Simulation summary

We ran rev-vdW-DF2//r²SCAN+rVV10 on tetrakis(dimethylamido)molybdenum adsorbed on a full inhibitor layer of acetic acid (bound by AcOH → C2H3O* + O* + ½ H2; 3.9 per nm²) on bare Mo(110) (1.54 nm² cell) (remark: not checked against measurements; the adsorbed precursor is ionized, so this holds only at about one per cell) and found that its molecular adsorption energy (negative if bound) is -1.07 eV.

When BCl3 adsorbed on OH-terminated amorphous InGaZnO4 (6.9 OH nm⁻²) (molecular adsorption, coverage 0.86 nm⁻²) is calculated with rev-vdW-DF2//r²SCAN+rVV10 (remark: not checked against measurements; one small patch, and a learned potential made the glass; the surface is metastable, as it has a lower form; a bond of the surface opens), the adsorption energy (negative if bound) is -2.04 eV.

When the gas-phase dissociative electron attachment e⁻ + SnCp(OH) → Sn(OH)⁻ + Cp is calculated with PBE0-D3(BJ)//ωB97X-D3(BJ) (remark: not checked against measurements), the thermochemical threshold energy at 0 K is 1.76 eV.

We ran r²SCAN on P at an interstitial site in ordered Sc0.125Al0.875N [Cm, #8] (chemically ordered alloy) (remark: the spin is unsure; a lower state may be missing; this charge state isn't settled) and found that its local moment on the P atom (charge 0, in its PAW sphere) is 0.28 μB.

We ran r²SCAN on an O atom (bonded to 1 In, 1 Ga and 1 Zn; 2.93 Å from the defect) at an O vacancy holding one H (charge +1; as H on metal; the missing O was bonded to 2 In, 1 Ga and 1 Zn; nearest metals In at 2.1 Å, In at 2.3 Å, Ga at 2.3 Å, Zn at 3.0 Å and Zn at 3.4 Å) in non-crystalline In–Ga–Zn oxide with [In]:[Ga]:[Zn] = 2:1:3 (remark: such values missed their lab check; a learned potential made the glass) and found that its quadrupole coupling C_Q of ¹⁷O is -2.25 MHz and its field-gradient asymmetry η is 0.47.

We ran harmonic transition-state theory on r²SCAN+rVV10//rev-vdW-DF2 on Al(N(CH3)2)F2* → AlF2* + N(CH3)2* on the Al-terminated γ-TiAl(110) surface (remark: the same calculation in rev-vdW-DF2 missed its lab check on barriers; the slab's lower magnetic state isn't used) and found that its log10 of the forward rate constant in s⁻¹ (200 °C) is 2.0, its log10 of the forward rate constant in s⁻¹ (300 °C) is 4.0, its log10 of the forward rate constant in s⁻¹ (400 °C) is 5.4, its log10 of the backward rate constant in s⁻¹ (300 °C, per site at unit coverages) is 8.6 and its log10 of the reaction probability per collision from the gas (300 °C) is 0.0.

When a neutral P atom on Ge's site in adsorbate-free Ge(001)-(2×1) strained biaxially by −3.0% in the surface plane (1.20 nm² slab cell) is calculated with r²SCAN+rVV10 (remark: this method missed its lab check), the segregation energy from the ninth atomic layer to the top atomic layer (negative if favourable) is -1.16 eV, the segregation energy from the ninth atomic layer to the second atomic layer (negative if favourable) is -0.58 eV, the segregation energy from the ninth atomic layer to the third atomic layer (between the dimer rows) (negative if favourable) is -0.18 eV, the segregation energy from the ninth atomic layer to the third atomic layer (under a dimer row) (negative if favourable) is -0.64 eV, the segregation energy from the ninth atomic layer to the fourth atomic layer (between the dimer rows) (negative if favourable) is -0.18 eV and the segregation energy from the ninth atomic layer to the fourth atomic layer (under a dimer row) (negative if favourable) is -0.54 eV.

We ran r²SCAN on polar Pca2₁ ZrO2 containing In on 6.25% of cation sites together with compensating O-site vacancies on 1.56% of O sites ((111) epitaxial film, 0% biaxial strain, alloy modeled by one Zr30In2O63 SQS) (remark: not checked against measurements) and found that its mean static permittivity (at fixed strain) is 25.4, its static permittivity normal to the film (at fixed strain) is 25.2, its mean optical permittivity is 4.98, its static permittivity along the long axis a (at fixed strain) is 21.3, its static permittivity along b (at fixed strain) is 26.8 and its static permittivity along the polar axis c (at fixed strain) is 28.2.

When an interstitial O2 molecule in amorphous In2O3 (at a site beside a void where it rests at charge 0 as a triplet O2 molecule, with O bonded to In at 2.62 Å, In at 2.64 Å, and O bonded to no metal, Fermi level at the conduction band minimum, against O2 gas) is calculated with HISS (remark: a learned potential made the glass; not checked against measurements, and a related check on crystals missed; without dispersion; one site in one model), the formation energy (charge 0) is 1.39 eV, the formation energy (charge -1) is 0.47 eV and the formation energy (charge -2) is 0.35 eV.

We ran r²SCAN on interstitial H near the a-ZrO2/a-Al2O3 interface (on the a-Al2O3 side, 2.2 Å from interface 1, bonds: 1 O at charge +1, 1 Al at charge -1) (remark: one site in one model; the same calculation in HSE06 missed its lab check) and found that its transition level above valence band of amorphous ZrO2 (+1/-1) is 3.33 eV.

We ran PBE0-D3(BJ) on the gas-phase reaction HfCl(NH2)3 → Hf(NH2)3 + Cl (remark: not checked against measurements) and found that its bond dissociation enthalpy at 298 K is 522.8 kJ/mol and its reaction entropy at 298 K and 1 bar is 135 J/(mol K).

When the gas-phase dissociation RhMeCl2 → RhMeCl + Cl is calculated with B2GP-PLYP-D3(BJ)//ωB97X-D3(BJ) (remark: not checked against measurements; a ground state's spin is unsure), the bond dissociation energy at 0 K is 2.86 eV.

We ran PBEsol ΔSCF on HSE06 geometries on an N atom (bonded to 3 Si at 1.65 to 1.76 Å; 3.0 Å from the defect's centre; 5.5 Å into the amorphous Si3N4 from the interface at the metal face (0001) of Al0.25Ga0.75N) at an N vacancy (charge +1; 3.4 Å into the amorphous Si3N4 from the interface at the metal face (0001) of Al0.25Ga0.75N) in a stack of Si3N4/Al0.25Ga0.75N system (polar Al0.25Ga0.75N orientations) (remark: atoms' shifts narrowly missed their lab check; one small model of the interface) and found that its core-level N 1s binding-energy shift (relative to the same atom without the defect) is 0.06 eV, its initial-state part of the N 1s shift (relative to the same atom without the defect) is 0.15 eV and its final-state (screening) part of the N 1s shift (relative to the same atom without the defect) is -0.09 eV.

We ran rev-vdW-DF2 on the surface reaction PH(ads) → H(ads) + P(ads) on Rh(211) and found that its P-H distance in the transition state (breaking bond) is 1.53 Å, its magnitude of the transition state's imaginary frequency (rigid slab) is 441 cm-1, its net Bader charge on the adsorbate in the transition state is 0.05 e and its zero-point correction to the forward barrier is -0.07 eV.

We ran ωB97M-V//ωB97X-D3(BJ) on the gas-phase dissociation La(OMe)2⁻ → La(OMe) + OCH3⁻ (remark: not checked against measurements) and found that its dissociation energy at 0 K is 3.70 eV.

When P_S in free-standing monolayer 1T-HfS2 is calculated with HSE (remark: a lower bound, as the guest's own compounds aren't counted; not checked against measurements), the formation energy when neutral (Hf-rich, with P from black P) is 0.46 eV and the formation energy when neutral (S-rich, with P from black P) is 3.12 eV.

When CH2CN* on Co/Si-terminated CoSi2(110) is calculated with rev-vdW-DF2, the net Bader charge on the adsorbate is -2.17 e, the work function change on adsorption (one adsorbate per 1.21 nm²) is -0.25 eV and the highest harmonic wavenumber of the adsorbate is 3010 cm-1.

We ran optB88-vdW//r²SCAN+rVV10 on the reaction O-[C3H9Si]* + Hf(OtBu)4 → O-Hf(OtBu)3* + [C3H9Si]OtBu (Hf(OtBu)4 = tetrakis(tert-butoxo)hafnium) at a full inhibitor layer of (dimethylamino)trimethylsilane (bound by SiMe3(NMe2) + H* → SiC3H9* + C2H7N; 2.5 per nm²) on amorphous HfO2 with 6.7 OH per 100 Å² of surface (lateral cell area: 1.19 nm²) (remark: not checked against measurements; one patch of a glass that a learned potential made) and found that its transition-state energy (relative to the separated reactants) is 0.65 eV, its reaction energy (from the separated reactants to the adsorbed products) is -0.87 eV and its reaction energy (from the separated reactants to the separated products) is -0.59 eV.

We ran CCSD(T)//ωB97X-D3(BJ) on the gas-phase dissociation GaMe(OH) → GaMe + OH (remark: not checked against measurements) and found that its bond dissociation energy at 0 K is 2.90 eV.

When the gas-phase dissociative electron attachment e⁻ + Se(OH)(OMe) → Se(OMe) + OH⁻ is calculated with PBE0-D3(BJ)//ωB97X-D3(BJ) (remark: not checked against measurements), the thermochemical threshold energy at 0 K is 1.21 eV.

When near-interface W_Ga with added F in a-SiO2/a-InGaZnO4 (model 2) (4.0 Å into the a-InGaZnO4 from interface 1) is calculated with r²SCAN (remark: one site in one model; includes a wider rearrangement of the stack; an unsure charge correction; not checked against measurements), the passivation reaction energy (negative if exothermic) exchanging atoms with F2 molecules (Fermi level at mid-gap of amorphous InGaZnO4) is -2.85 eV and the passivation reaction energy (negative if exothermic) from HF, releasing 1/2 H2 (Fermi level at mid-gap of amorphous InGaZnO4) is -0.03 eV.

We ran HSE06 on r²SCAN geometries on an O atom (bonded to 2 In and 1 Ga; 3.45 Å from the defect) at interstitial H (charge +1; as a hydroxyl; nearest metals Ga at 2.4 Å, In at 2.7 Å, In at 2.7 Å, Ga at 3.0 Å and Zn at 3.3 Å) in non-crystalline In–Ga–Zn oxide with [In]:[Ga]:[Zn] = 1:3:2 (remark: such values missed their lab check; a learned potential made the glass; the sign means little, as η is near 1) and found that its quadrupole coupling C_Q of ¹⁷O is 3.89 MHz.

When the reaction Si(nPr)(OMe)3 → C6H15O3Si* + H* (by C-H scission; Si(nPr)(OMe)3 = trimethoxy(propyl)silane) on bare Ru(0001) surface (lateral cell area: 1.01 nm²) is calculated with optB88-vdW//r²SCAN+rVV10 (remark: r2SCAN+rVV10 missed its lab check on barriers), the activation barrier (from the adsorbed state) is 0.65 eV and the transition-state energy (relative to the separated reactants) is -0.93 eV.

We ran r²SCAN on HSE06 geometries on a C substitutional on Si paired with a N substitutional on O in alpha-quartz SiO2 (charge 0, spin 1/2, about C1 symmetry, nucleus: Si with 3 O at 1.61 to 1.62 Å and 1 N at 1.74 Å, 1.74 Å from the atom with the most spin) and found that its net spin on the atom (in its Voronoi cell) is 0.006 electrons.

We ran r²SCAN on an In substitutional on Zn paired with a Sn substitutional on Zn in zincite (ZnO) (charge +1, atom: Sn with 4 O at 2.06 to 2.20 Å, part of the defect) and found that its Bader charge of Sn (ground state) is 1.68 e.

When an As substitutional on P in zinc-blende AlP (neutral, defect concentration 1 × 10²⁰ cm⁻³) is calculated with HSE06 (partly with r²SCAN force constants) + T-matrix and Boltzmann transport (remark: the same calculation in r2SCAN missed its lab check), the mean phonon-defect scattering rate from the mass change alone (1 THz) is 0.098 ns⁻¹, the mean phonon-defect scattering rate from the mass change alone (1.5 THz) is 0.61 ns⁻¹, the mean phonon-defect scattering rate from the mass change alone (2 THz) is 2.7 ns⁻¹, the mean phonon-defect scattering rate from the mass change alone (3 THz) is 46 ns⁻¹, the mean phonon-defect scattering rate from the mass change alone (4 THz) is 57 ns⁻¹ and the mean phonon-defect scattering rate from the mass change alone (6 THz) is 30 ns⁻¹.

We ran PBE0-D3(BJ)//ωB97X-D3(BJ) on the gas-phase dissociative electron attachment e⁻ + CF3CF=CH2 → CF3CFCH + H⁻ (parent molecule: 2,3,3,3-tetrafluoropropene) (remark: not checked against measurements) and found that its thermochemical threshold energy at 0 K is 4.21 eV.

When the deprotonation of [Pt(OH)2(H2O)4]²⁺ in water to give [Pt(OH)3(H2O)3]⁺ and H⁺ is calculated with ωB97M-V/SMD//B3LYP-D4 with 12 explicit outer waters plus a DLPNO-CCSD(T) correction found without them (remark: the same calculation in ωB97M-V/SMD missed its lab check; the method's mean absolute error on like measurements is 1.9 log units), the pKa at 25 °C is -2.1.

We ran HSE06 on r²SCAN geometries on a Zn atom (bonded to 4 O; 3.79 Å from the defect) at an O vacancy holding one H (charge +1; as H on metal; the missing O was bonded to 2 In and 1 Ga; nearest metals In at 2.0 Å, In at 2.4 Å, Ga at 2.4 Å, Ga at 3.2 Å and Zn at 3.5 Å) in non-crystalline In–Ga–Zn oxide with [In]:[Ga]:[Zn] = 3:1:2 (remark: such values missed their lab check; a learned potential made the glass) and found that its quadrupole coupling C_Q of ⁶⁷Zn is 25.3 MHz.

When single Cu atom on a pristine 2D GaS sheet, one monolayer thick and freestanding is calculated with r²SCAN+rVV10 (remark: this method missed its lab check; may not be converged), the energy relative to the free atom (at the transition state for passing through) is -0.70 eV and the energy relative to bulk Cu (at the transition state for passing through) is 3.43 eV.

We ran B2GP-PLYP-D3(BJ)//ωB97X-D3(BJ) on the gas-phase dissociative electron attachment e⁻ + SiMe2(nPr) → SiMe2⁻ + nPr (remark: not checked against measurements) and found that its thermochemical threshold energy at 0 K is 2.12 eV.

We ran HSE on interstitial O in zinc-blende GaAs [F-43m] (in its lowest form at each charge) and found that its change in formation energy at a hydrostatic volume change of -1.5% (charge -2, Fermi level at the valence band top) is 51 meV, its change in formation energy at -2% biaxial strain in the (001) plane in the most favourable orientation (charge -2, Fermi level at the valence band top) is -82 meV and its change in formation energy at -1% strain under uniaxial stress along [110] in the most favourable orientation (charge -2, Fermi level at the valence band top) is -102 meV.